{"compound": "a-Si3N4 with 4.3 NH2/nm² and 4.3 NH/nm²", "system": "reaction N-H* + MoO2(acac)2 → N-MoO2(acac)* + Hacac (MoO2(acac)2 = bis(acetylacetonato)dioxomolybdenum) at a full inhibitor layer of acetic acid (bound by AcOH + NH2* → C2H3O2* + NH3; 4.3 per nm²), less one molecule per cell,, 1.16 nm² cell, gas at 10 Pa", "method": "transition-state theory on optB88-vdW//r²SCAN+rVV10", "remark": "not checked against measurements; crowded by its periodic images; its edge-sharing tetrahedra may be unusually reactive; one patch of a glass that a learned potential made; the slab has a lower form; with estimated vibrations", "Arrhenius activation energy for reaction from the adsorbed state (250 °C) [eV]": 1.42, "decadic logarithm of the rate coefficient in s⁻¹ for reaction out of the adsorbed state at 250 °C": -3.0}
{"compound": "wurtzite-type AlN with boron substituted on 4.17% of the cation sites", "system": "(0001) film at +1% biaxial strain, one quasi-random Al46B2N48 cell, single domain", "method": "DFT-r2SCAN", "remark": "not checked against measurements", "e33 [C/m2]": 1.63, "e31 [C/m2]": -0.49, "e15 [C/m2]": -0.18, "e31,f piezoelectric coefficient of a substrate-clamped film [C/m2]": -0.97}